Within r²SCAN+D3(BJ), realgar (arsenic monosulfide) is found to have a shortest distance between arsenic and a neighbouring atom of 2.236 Å.